Calculated properties

Formula; Space group; Case; Method; Volume [A^3/atom]
GeSi4C5; Imm2, #44; at 4 GPa; CHGNet 0.3.0 (machine-learned potential); 10.6
CoFe2O4; Fd-3m; -; PET-OMat-S (machine-learned potential); 11.2